Calculated properties

Au replacing Cu at the Σ5 [001](210) symmetrical tilt boundary of fcc Cu, one Au atom per 0.14 nm² of boundary, pulled along its normal at 0 K with the lateral lattice held, 30-site bicrystal 3.6 Å across at its narrowest with boundaries 12 Å apart, strain counted from the clean bicrystal's length, tension positive | RPBE (remark: not fully relaxed) | stress along the loading direction at 21.75% strain 9.7 GPa | stress along the loading direction at 22.5% strain 10.2 GPa | stress along the loading direction at 24% strain 10.2 GPa | stress along the loading direction at 27% strain 10.3 GPa | stress along the loading direction at 30% strain 9.6 GPa